Simulation summary

Formula; Space group; Theory; Remark; Energy of mixing ΔE_mix (reference states: BN and BP, both in space group Fmm2) [meV/atom]
B₂PN; Amm2; GFN1-xTB (tight binding); -; 349.1
B4PN3; Imm2; GFN1-xTB (tight binding); doubtful: the cell and its end members may not have kept one structure; 241.1